Computed values

| formula | space group | case | functional | result |
|---|---|---|---|---|
| InGa3Al2N6 | #25 | C_N (site 2 of 4), on 1 of 12 sublattice sites | r2SCAN | length of lattice vector a 3.200 Å; unit-cell edge length b 9.720 Å; cell length c 4.545 Å; average of the 4 shortest interatomic distances from the doping site 2.001 Å; relative variation of the volume per atom 1.056 % |
| IrRhCoAl3 | #99 | - | HSE06 | density of states N(E) averaged over approximately EF ± 0.2 eV 0.209 states/eV per atom; spin polarization around the Fermi energy 33.27 %; maximum atom-resolved spin moment 1.261 μB |